First-principles data

r2SCAN predicts that an isolated 1.06 nm thick (110) slab of IrAl in Pm-3m, No. 221 (5 atomic planes, ordered array of 7.9 H adatoms per nm² on the upper surface) has a relaxed d_1,2 (top layer = 1) of 2.154 Å, a relaxed d_2,3 (top layer = 1) of 2.113 Å and a relaxed d_3,4 (top layer = 1) of 2.107 Å.

r2SCAN+rVV10//rev-vdW-DF2 predicts that the elementary step Mo(CO)6* + * → Mo(CO)5* + CO* on Mo(111) (remark: this method puts whole depositions too far uphill) has a ΔrE for separately adsorbed species of -1.22 eV.

harmonic transition-state theory on optB88-vdW//rev-vdW-DF2 gives the dissociation of Ir(cyclo[C(CH2)CHCHCHCH])(CHD)* into Ir(CHD)* and cyclo[C(CH2)CHCHCHCH]* on the Ir(211) surface (chd: 1,3-cyclohexadiene) (remark: the same calculation in rev-vdW-DF2 missed its lab check on barriers; a pose with a barely broken bond is lower; an earlier saddle may be higher) a log10 of the forward rate coefficient in s⁻¹ at 200 °C of 12.2, a log10 of the forward rate coefficient in s⁻¹ at 300 °C of 12.4 and a log10 of the forward rate coefficient in s⁻¹ at 400 °C of 12.6.

RPBE//rev-vdW-DF2 gives O-precovered Ru(10-15) (8.9 × 10¹⁴ O cm⁻²): O2* → 2 O* (simulation cell of 1.35 nm² in the surface plane) (remark: the layer rearranges into a higher form than its reference, and a lower one may exist; the search may have missed a lower arrangement of the layer) a forward activation barrier from the adsorbed reactant of 0.42 eV, a reverse barrier height, Eb,rev, from products at infinite separation on the surface of 2.22 eV and a transition-state destabilization relative to the clean surface, both energies referenced to the gas (positive = less stable) of 1.95 eV.

r2SCAN + transition-state theory with r2SCAN vibrations predicts that an Al vacancy defect in CuAl2 in I4/mcm, No. 140 (remark: this method missed its lab check on diffusion in compounds) has a log₁₀(Dd / cm² s⁻¹) of the defect itself at 300 °C, perpendicular to the c axis of -7.3.

LDA predicts that polar orthorhombic (Pca21) Hf0.5Zr0.5O2 with Gd on 6.25% of the cation sites, Ti on 3.12% of the cation sites and compensating vacancies on 1.56% of the O sites (stress-free, one quasi-random Zr15Hf14Gd2TiO63 cell, uniform polarization reversal through the tetragonal structure) (remark: the same calculation in r2SCAN+rVV10 missed its lab check; real films switch at far lower fields) has an Ec,int from the path's maximum slope, forward direction of 7.8 MV/cm and a homogeneous-switching coercive field from the path's steepest slope, backward of 9.3 MV/cm.

TASK predicts that H_i near the interface of Si0.75Ge0.25 pseudomorphically grown on Si(001) (6.8 Å into Si from interface 1, 2 Si bonds at q = +1, 1 Si bonds at q = -1) (remark: one site in one model; shallow levels aren't counted) has a charge state with minimum formation energy at the Si0.75Ge0.25 VBM of 1 e and a favored charge state under n-type-limit conditions, EF = EC of Si0.75Ge0.25 of -1 e.

r2SCAN predicts that Cl on O's site in amorphous In-Ga-Zn oxide (In:Ga:Zn = 1:1:2) (at an O site originally bonded to Zn at 1.94 Å, Zn at 2.00 Å, In at 2.12 Å, Ga at 2.14 Å) (remark: a learned potential made the glass; not checked against measurements; one site in one model) has a reaction energy ΔE for V_O (charge 0) + ½Cl2 → filled site (charge +1) with EF at the conduction band minimum (negative if favourable) of -1.84 eV and a reaction energy ΔE for V_O (charge +2) + ½Cl2 → filled site (charge +1) with EF at the conduction band minimum (negative if favourable) of -2.50 eV.

CCSD(T)//ωB97X-D3(BJ) predicts that the gas-phase dissociative ionization e⁻ + Zn(OMe)2 → Zn(OMe)⁺ + OCH3 + 2 e⁻ (remark: not checked against measurements) has a thermochemical threshold at 0 K of 12.05 eV.

r2SCAN with semicore states gives an In atom (bonded to 6 O at 2.13 to 2.42 Å) in a-InGaZnO4 obtained at a quenching rate of 270 K ps⁻¹ (melt-quench model no. 4, without defects) (remark: such values missed their lab check, which had only other elements; a learned potential made the glass) a ¹¹⁵In quadrupolar coupling constant C_Q of -186 MHz.

DLPNO-CCSD(T)/CBS//B3LYP-D4 plus ωB97M-V/SMD solvation gives Si–O bond scission in Si(OH)3-OSiH3, a molecular model of SiO2, via acidic hydrolysis with H3O⁺ in water (with 2 extra explicit water molecules and 1 M etchant, via an associative route) (remark: this method missed its lab check; probably too high, as the hydronium must stay beside the bond) an effective activation Gibbs energy at 25 °C (maximum rise above the lowest preceding minimum, reactants included) of 85.8 kJ mol⁻¹ and a decadic logarithm of the Eyring–Polanyi rate per bond in s⁻¹ at 25 °C with etchant at 1 mol dm⁻³ of -2.2.

r2SCAN+rVV10//rev-vdW-DF2 gives the reaction TiCpCl3* + Al(CH3)2Cl* → TiCpCl2* + Al(CH3)2Cl2* on Al-terminated Al3Ti(110) (remark: the same calculation in rev-vdW-DF2 missed its lab check; may include the slab's own magnetism; an adsorbate has partly split; only an estimate, as no saddle converged; the top lies below the separated reactants or products) an E_act vs. separately adsorbed reactants of -0.22 eV.

r2SCAN gives an O atom (neighbours Ga at 1.90 Å (which has 3 O), In at 2.10 Å (4 O), In at 2.20 Å (6 O), Zn at 2.24 Å (4 O); 2.75 Å from the defect) at an O vacancy (charge +1; the missing O was bonded to 1 In, 1 Ga and 1 Zn; nearest metals Ga at 1.7 Å, In at 2.1 Å, Zn at 2.4 Å, In at 3.5 Å and In at 3.5 Å) in a-InGaZnO (In:Ga:Zn = 1:1:4) (remark: a learned potential made the glass; it may ionize in a larger cell; this form is never the stable one in HSE06) an atomic s spin population ρs in the PAW sphere of 0.006 electrons and an α minus β p-electron population in the atom's PAW sphere of 0.037 electrons.

r2SCAN+rVV10 predicts that polar o-Hf0.5Zr0.5O2 (Pca2_1) with a cation sublattice that is 12.5% Nb and 3.12% vacant, the vacancies compensating the Nb (zero stress, single Zr14Hf13Nb4O64 SQS, homogeneous polarization switching via Pbcm, O ions crossing the cation planes) has a mean anion displacement between the two polarization states, relative to the cations of 0.684 Å and an effective charge per anion over the polarization reversal path of -2.04 e.

HISS gives H_O in a-GaZnO (Ga:Zn = 1:5) (remark: a learned potential made the glass; not checked against measurements; leaves out levels buried in the valence band; some of its traps are shallow in r2SCAN, and may ionise in a larger cell) a σ(occupied KS defect level) over sites, q = -1 of 0.55 eV.

rev-vdW-DF2 gives the reaction Co(iPr-amd)* → Co* + iPr-amd* on Al/Co-terminated CoAl(110) (iPr-amd: N,N'-diisopropylacetamidinate) (remark: this method missed its lab check; the program warned about an electronic state) a forward activation barrier from the adsorbed reactant of 0.48 eV.

r2SCAN gives wurtzite ZnO doped with In (12.5% of cation sites), charge-compensated by cation vacancies (6.25% of cation sites) (fully relaxed, single Zn39In6O48 SQS, single domain) (remark: the same calculation in r2SCAN+rVV10 missed its lab check) a piezoelectric charge constant d33 of 17.1 pm/V, a piezoelectric charge constant d31 of -7.0 pm/V, a piezoelectric charge constant d15 of -11.0 pm/V and an effective d33,f of a film clamped by its substrate, along c of 9.22 pm/V.

ωB97M-V/SMD//B3LYP-D4 predicts that the breaking of the Ge-O bond in a cluster model of SiGe oxide, GeF3-OSiH3, on reaction with HCl in the aqueous phase (associative route in 1 M pre-associated etchant with 3 extra explicit solvent waters) (remark: this method missed its lab check; in ωB97M-V/SMD it lies below a neighboring minimum, so is no barrier from that side) has a Gibbs energy ΔG of transition state 3 (hydrogen transfer step) with respect to infinitely separated reactants at 25 °C of -42.6 kJ mol⁻¹ and a ΔG_TS4 relative to the sum of the isolated reactants (H transfer, T = 25 °C) of -26.7 kJ mol⁻¹.

r2SCAN + dilute-defect thermodynamics gives ZrSi in Cmcm (0.2 at.% excess Zr) (remark: this method missed its lab check on diffusion in compounds; a lower path may exist) an Ea^eff (V_Zr, a axis, 300 °C), formation + migration of 7.54 eV, an apparent a-axis diffusion activation energy at 300 °C, Si antisite–vacancy complex mechanism, formation plus migration of 13.83 eV and an apparent activation energy of a-axis diffusion by the Zr interstitial mechanism at 300 °C, including defect formation and migration of 7.69 eV.

scalar-relativistic r2SCAN predicts that a free pair of neutral ruthenium and cesium atoms (for the lowest-energy unrestricted determinant found) has a difference between the numbers of majority- and minority-spin electrons at 2.4 Å of 3.

r2SCAN+rVV10 predicts that one Co atom on free-standing monolayer 1H-WS2 with a vacancy of one W and three of its S neighbours (cut from the upper face) (where it lands from above) (remark: this method missed its lab check) has a height above the mid-plane of the sheet of -0.26 Å.

scalar-relativistic ωB97M-V predicts that a free pair of neutral vanadium and bismuth atoms (state: lowest found, energy reference: free atoms) (remark: not checked against measurements) has an interaction potential at an internuclear distance of 0.7 Å of 791.2 eV, an interaction potential at an internuclear distance of 0.8 Å of 477.1 eV and an interaction potential at an internuclear distance of 0.9 Å of 302.5 eV.

detailed balance with unit sticking on rev-vdW-DF2 gives SiBr3CH3 on the Mo/Si-terminated (110) surface of tetragonal MoSi2 (remark: this method missed its lab check on binding energies) a log10 of the desorption rate constant in s⁻¹ at 200 °C of -6.6, a log10 of the desorption rate constant in s⁻¹ at 300 °C of -2.5 and a log10 of the desorption rate constant in s⁻¹ at 400 °C of 0.3.

HSE06 predicts that a Ga dangling bond back-bonded to three N atoms near the interface of SiO2 on the polar faces of GaN (0.7 Å into the GaN from interface 1, the Ga face, (0001), of GaN against SiO2, total charge +1, reaction: Ga-H + H on an anion → bare Ga + H2) (remark: one path at one site in one model; not checked against measurements) has a ΔE of the initial state vs. lone neutral DB, free H2 and one hole at E_VBM(GaN) of -2.98 eV, a transition-state energy relative to an isolated neutral dangling bond, gas-phase H2 and a hole at the valence-band maximum of GaN of -2.56 eV and a relative energy of the final state (zero = isolated neutral dangling bond + H2 gas + hole at EV of GaN) of -2.72 eV.

ωB97M-V//r2SCAN+rVV10 predicts that the etch step (*O)Si(CH3)3 + COF2(g) → (*O)SiF(CH3)2 + CH3(COF)(g) (COF2 replacing CH3) on TMS-capped α-cristobalite SiO2(101) (2.4 OTMS/nm², 2.4 OH/nm²) (lateral cell area of 1.63 nm²) (remark: r2SCAN+rVV10 missed its lab check on barriers; the saddle may be that of another motion) has an E(TS) − E(adsorbed state) of 1.73 eV, a transition-state energy vs. reactants at infinite separation of 1.39 eV, a transition-state energy relative to the adsorbed products of 3.94 eV and a maximum energy climb along the path through desorption, from any state to a later one of 1.73 eV.

r2SCAN predicts that an O atom (bonded to 3 In and 1 Zn at 2.02 to 2.26 Å) (the highest in coupling of 3 such) in a-InGaZnO (In:Ga:Zn = 3:1:2) (melt-quench model no. 4, without defects) (remark: such values missed their lab check; a learned potential made the glass) has a ¹⁷O quadrupolar coupling constant C_Q of 3.79 MHz and an EFG tensor asymmetry of 0.16.

PBEsol on rescaled r2SCAN geometries gives a free-standing 0.61 nm thick (111) film of CoSi2 in Fm-3m (6 atomic layers, both faces Si-terminated and cut 0.77 Å above the next Co layer, with 8.2 Cl atoms/nm² adsorbed in an ordered layer on the top face) (remark: not checked against measurements) an adsorption energy per Cl atom relative to ½ Cl2 (negative = bound, no ZPE) of -1.84 eV.

scalar-relativistic PBE0 gives a free pair of neutral germanium and osmium atoms (state: lowest found, energy reference: free atoms) (remark: not checked against measurements; lacks spin-orbit coupling, which matters here) an interaction potential at an internuclear distance of 1.6 Å of 7.959 eV, an interaction potential at an internuclear distance of 1.8 Å of -0.082 eV and an interaction potential at an internuclear distance of 2 Å of -3.105 eV.

r2SCAN+rVV10//rev-vdW-DF2 gives Al(CH3)3 adsorbed on Al/Ni-terminated NiAl(110) precovered with 1.2 iPr-amd per nm² (1.64 nm² cell, iPr-amd: N,N'-diisopropylacetamidinate) (remark: the same calculation in rev-vdW-DF2 missed its lab check on clean surfaces; the clean surface's cell may differ in width) a change in adsorption energy relative to the clean surface (positive = weaker binding) of 0.33 eV.

HISS gives a Si vacancy with added 3 H near the interface of SiO2 on the polar faces of 4H-SiC (distance from interface 1 3.2 Å, within 4H-SiC, (0001) Si-face in contact with SiO2) (remark: one site in one model; not checked against measurements) an energy required to remove 3 H as free atoms, with the charge staying at -1 of 12.62 eV and a binding energy (positive if bound) relative to 3 free H atoms (Fermi level at the CBM of 4H-SiC) of 11.01 eV.

HSE06 ΔSCF on r2SCAN+rVV10 geometries gives an N atom (in C6H18N3Sn; bonded to 2 C and Sn; accepting an H bond from N; one of 3 alike) of the adsorbed product of the step N-H* + Sn(NMe2)4 → N-Sn(NMe2)3* + HNMe2 on β-Si3N4(0001) with 6.0 NH2 and 6.0 NH per nm² (coverage 0.67 per nm²) (remark: its lab check passed, but had no case like this; the product may have lower forms) a N 1s core-level binding energy (CLBE, from the surface's pre-adsorption vacuum level, aligned to one measured peak) of 402.47 eV and a ΔBE(N 1s) vs. the substrate peak of 2.03 eV.

r2SCAN+rVV10 predicts that CoCp2 adsorbed on hydroxylated monoclinic ZrO2(-111), with 4.5 bridging OH per nm² (undissociated, 0.75 molecules/nm²) has a shortest bond from adsorbate C to surface Zr of 2.80 Å, a largest Co-C bond length change upon adsorption of -0.037 Å and a largest-magnitude change in C-C bond length on adsorption (signed) of 0.020 Å.